Calculated properties

Compound & Symmetry & Theory & Remark & Formation energy [eV per atom] \\
\hline
NdLaAl2Si2 & Imm2 & PBE & - & -0.58 \\
Re4S5Se3 & P3m1 & LDA & doubtful: it includes the strain energy of another functional's geometry & -0.42 \\